DFT results

an adlayer of N(CH3)3 on Al/Co-terminated CoAl(110), 0.91 nm² cell | r2SCAN+rVV10//rev-vdW-DF2 (remark: not checked against measurements; the slab's lower magnetic state isn't used) | E_ads per adsorbate at 1.1 nm⁻² (average, negative = bound): -0.97 eV | E_ads per adsorbate at 2.2 nm⁻² (average, negative = bound): -0.84 eV
surface-bound CH3 on the (10-11) facet of ruthenium, 0.93 nm² cell | optB88-vdW//rev-vdW-DF2 | E_ads per adsorbate at 1.1 nm⁻² (average, negative = bound): -2.50 eV | E_ads per adsorbate at 3.2 nm⁻² (average, negative = bound): -2.47 eV | E_ads per adsorbate at 5.4 nm⁻² (average, negative = bound): -2.32 eV | E_ads per adsorbate at 7.6 nm⁻² (average, negative = bound): -2.18 eV | E_ads per adsorbate at 8.6 nm⁻² (average, negative = bound): -2.08 eV | E_ads per adsorbate at 9.7 nm⁻² (average, negative = bound): -2.03 eV
surface-bound CO on the (111) facet of rhodium, 1.01 nm² cell | rev-vdW-DF2 | E_ads per adsorbate at 12.9 nm⁻² (average, negative = bound): -1.78 eV | E_ads per adsorbate at 15.9 nm⁻² (average, negative = bound): -1.42 eV
surface-bound NO on the (111) facet of nickel, 0.85 nm² cell | r2SCAN+rVV10//rev-vdW-DF2 (remark: not checked against measurements) | E_ads per adsorbate at 14.2 nm⁻² (average, negative = bound): -2.16 eV | E_ads per adsorbate at 15.3 nm⁻² (average, negative = bound): -2.08 eV